Task: estimate the DFT-r2SCAN result for monoclinic Cd$_4$Cu$_2$Ga$_3$LiSe$_{10}$ (space group #5).
Answer: calculated density 5.31 g/cm3, E$_{compound}$ − E$_{competing}$ phases 44 meV per atom and cohesive energy (E$_{coh}$) 3.08 eV atom⁻¹

Q: What does DFT-HSE06 give for Nd2Zn2SbAsO2 (space group P2/m)?
A: The calculated density is 6.70 g/cm3.

Task: estimate the DFT-r2SCAN result for orthorhombic Fe$_2$N$_3$P (space group #36).
Answer: calculated density 4.92 g/cm3, E$_{compound}$ − E$_{competing}$ phases -30 meV per atom and cohesive energy (E$_{coh}$) 4.81 eV atom⁻¹

Q: What does r2SCAN+rVV10 give for monoclinic CaO$_6$Sr$_2$W?
A: The calculated density is 5.99 g/cm3, the E$_{compound}$ − E$_{competing}$ phases is -43 meV per atom and the cohesive energy (E$_{coh}$) is 6.26 eV atom⁻¹.